Calculated properties

| crystal | space group | method | remark | result |
|---|---|---|---|---|
| Ba3In2As4 | Pnnm | r2SCAN+rVV10 | - | electron effective mass along the c axis 0.11 mₑ; a-axis electron effective mass 0.15 mₑ; me*[010] 0.19 mₑ |
| Mg3Cr4(PO4)6 | P-1 | HSE | - | computed E_gap 4.4 eV |
| ScPtCu | Cmcm | r²SCAN | - | (ρλ)_max (worst transport axis) 19.3 ×10⁻¹⁶ Ω m² |
| RbCu4S3 | P4/mmm | r²SCAN | - | magnitude of the Cu quadrupole coupling constant 22.3 MHz; highest NQR transition frequency for Cu 11.2 MHz |
| SrRh2Cu4 | I4/mmm | r²SCAN | metallic, and in good metals electrons carry most of the heat | K/G 2.70; compressional wave velocity 4.74 km/s; shear sound velocity 2.36 km/s; Debye velocity 2.65 km/s; Debye temperature (ΘD) 318 K; glass limit of κ_lat 0.86 W/m-K |
| TaNiPd | Cmcm | r²SCAN | - | Ta 5d partial density of states at the Fermi level per eV per Ta atom 0.86; Ni 3d partial density of states at the Fermi level per eV per Ni atom 0.49; Pd 4d partial density of states at the Fermi level per eV per Pd atom 0.21 |
| UIrAl | P-62m | r²SCAN | - | n(U 6d) per atom summed over filled states 2.9; occupied U 6d band center relative to the Fermi level -3.07 eV; n(U 5f) per atom summed over filled states 2.9; occupied U 5f band center relative to the Fermi level -0.95 eV; n(Ir 5d) per atom summed over filled states 7.8; occupied Ir 5d band center relative to the Fermi level -3.32 eV |
| Ba2GaTiS5 | Cmc2_1 | r2SCAN+rVV10 | - | volume 24 Å3/atom |